DFT results

- sodium sulfate [I-4]: r2SCAN meta-GGA heat of formation -1.9 eV per atom [measured: Na2SO4 (Fddd): formation enthalpy = -1387.1 kJ/mol (298.15 K)]
- ReNi4 [I4/m]: DFT (PBE) smallest principal plasma frequency 2.60 eV, highest Drude plasma frequency along any direction 3.39 eV, root-mean-square Fermi speed ⟨v_F²⟩^(1/2) 2.51 10⁵ m/s, product of bulk resistivity and electron mean free path 16.4 10⁻¹⁶ Ω m², product of bulk resistivity and mean free path along the most favourable axis 11.9 10⁻¹⁶ Ω m², ρ0λ along the worst transport axis 20.2 10⁻¹⁶ Ω m²
- TaF5 [C2/m]: HSE06, of the electrons alone, at long wavelengths birefringence 0.006, RI 1.358
- Mg2PdIn [P4/mmm]: r2SCAN+rVV10 solar absorptance of a flat surface 22 %, −Re(ε)/Im(ε) at a wavelength of 532 nm 0.83, reflectance (532 nm) 68 %, visible light transmittance of a film 10 nm thick 28 %, reflectance contrast between polarisations at 532 nm 19 points, middle principal plasma frequency normalised by the highest 0.92
- Cs2LiAlF6 [Fm-3m]: r2SCAN meta-GGA ε∞ 2.26, lowest zone-centre optical mode frequency -97 cm-1, max. Gamma-point phonon frequency (incl. LO/TO splitting) 584 cm-1
- CsI2Br [Pnma], temperature: 300: Boltzmann equation in r2SCAN+rVV10 directionally averaged lattice thermal conductivity κL at 300 K from the r2SCAN phonon BTE 0.33 W/m-K
- Rh2CoIn [Fm-3m]: r2SCAN meta-GGA saturation magnetization 0.57 T, abs((N_↑ − N_↓)/(N_↑ + N_↓)) at EF 86 %, lowest energy among non-FM spin configurations, referenced to FM 13.2 meV per magnetic atom
- KH2F3 [Immm]: r2SCAN, of the electrons alone, at long wavelengths RI 1.286, birefringence 0.080 [measured: KH2F3 (phase not stated): refractive index = 1.311 (at 589 nm, middle principal value)]
- Cs2TiH6 [R32]: r2SCAN meta-GGA pressure coefficient of the mean refractive index 94.12 10⁻³ per GPa, largest Brillouin scattering figure of merit n⁷p²/ρv 694.7 10⁻⁹ m² s/kg
- Sr3OI3Br [P-1]: r2SCAN+rVV10 crystallographic density Dx 4.49 g/cc, E_compound − E_competing phases 59 meV atom⁻¹, cohesive energy 4.11 eV per atom
- copper hydride [P63mc]: r2SCAN's bands fitted to HSE06's (with spin-orbit coupling) Eg used (HSE06+SOC, < 0 for band overlap) 1.45 eV
- LiCaCeIr3 [R3m]: r2SCAN meta-GGA magnetic moment 0.0 μ_B/atom
- BaMg4P [Cmmm]: r2SCAN meta-GGA solar absorptance of a flat surface 29 %, −Re(ε)/Im(ε) at a wavelength of 532 nm 1.19, reflectance (532 nm) 67 %, visible light transmittance of a film 10 nm thick 37 %, reflectance contrast between polarisations at 532 nm 13 points, middle principal plasma frequency normalised by the highest 0.95
- NaAlI4 [P212121]: r2SCAN+rVV10 calculated bandgap 3.9 eV
- Li5MgAlSn [R3m]: r2SCAN meta-GGA middle principal plasma frequency normalised by the highest 1
- GaF [P4/nmm]: r2SCAN meta-GGA crystallographic density Dx 4.59 g/cc, cohesive energy 3.49 eV per atom
- K11Na10Cl21 [Imm2]: r2SCAN+rVV10 static dielectric constant ε0 8
- SrZnAsF [P4/nmm]: an optimally tuned hybrid (PBE-based, with a spin-orbit correction) calculated smallest vertical gap minus fundamental gap at the optimally tuned hybrid level 0.00 eV
- polar Dion–Jacobson phase CsNdNb2O7: r2SCAN, at 0 K, by one route Ps 21.5 μC/cm²
- TiIrGe [Pnma], element: Ge: a learned potential, harmonic, on a structure that the potential relaxed and DFT didn't lowest zone-center optical phonon frequency (MLIP, imaginary shown as negative) 76 cm-1, highest zone-centre mode wavenumber from an ML force field neglecting LO/TO splitting 304 cm-1, lowest vibrational wavenumber among modes that double the unit cell (machine-learned force field, negative when imaginary) 54 cm-1, MLIP minimum phonon frequency ω_min (negative if imaginary, otherwise 0) 0 cm-1, maximum phonon frequency (machine-learning potential) 307 cm-1, average phonon frequency from a machine-learning interatomic potential 182 cm-1
- hafnium oxysulfide [P213]: rev-vdW-DF2 mean atomic volume 15 Å³ per atom
- SrAs2O6 [P63/mcm], temperature: 300: Boltzmann equation in PET-MAD, on a structure that the potential relaxed and DFT didn't coherence fraction κC/κL at 300 K (MLIP, BTE) 2 %, four-phonon scattering fraction for heat-carrying phonons at 300 K (BTE, MLIP) 3 %, MFP below which phonons contribute 50% of κ_lat at 300 K (ML potential, BTE) 35.3 nm
- Sc3Ru [I-42m]: r2SCAN meta-GGA transport spin polarization (negative if minority spins dominate) -26 %, smallest principal plasma frequency 1.50 eV, highest Drude plasma frequency along any direction 1.93 eV, product of bulk resistivity and electron mean free path 32.4 10⁻¹⁶ Ω m², product of bulk resistivity and mean free path along the most favourable axis 27.3 10⁻¹⁶ Ω m², ρ0λ along the worst transport axis 35.7 10⁻¹⁶ Ω m²
- CsNaO [Pmn21]: r2SCAN+rVV10 crystallographic density Dx 4.24 g/cc, E_compound − E_competing phases 72 meV atom⁻¹, cohesive energy 2.80 eV per atom
- SnHPO3 [R3]: r2SCAN+rVV10 heat of formation -1.6 eV per atom
- LuSBr [Pmmn]: the Bethe-Salpeter equation (on r2SCAN's bands) Bethe-Salpeter binding energy Eb of the first singlet exciton 0.306 eV, E(first non-dark singlet) − E(S1) 306 meV, singlet–triplet energy gap ΔEST 58.8 meV
- CaGa2As2 [R-3m]: r2SCAN+rVV10 mean atomic volume 23 Å³ per atom
- YGeTe3 [R-3]: r2SCAN+D4 heat of formation -0.9 eV per atom
- K2TeI2Cl4 [Pnnm]: r2SCAN+rVV10 with independent particles and HSE06's gap electronic contribution to the relative permittivity at the independent-particle level 4.52, polarization anisotropy of the absorption onset 0.66 eV, theoretical maximum solar cell efficiency for a film 500 nm thick 12.8 %, α at λ = 589 nm 0.00 per μm
- CIPSe [R3]: HSE06+D3 calculated smallest direct band-gap energy Eg,dir 1.98 eV, crystallographic density Dx 5.24 g/cc
- antiperovskite Mn3InN [Pm-3m]: r2SCAN meta-GGA magnetic moment 0.7 μ_B/atom [measured: saturation moment per atom = 0.618 μB (perovskite, ferromagnetic, per Mn atom)]
- Pb3Ga4O6(PO4)2 [P321]: r2SCAN meta-GGA crystallographic density Dx 6.45 g/cc, E_compound − E_competing phases 42 meV atom⁻¹, cohesive energy 4.92 eV per atom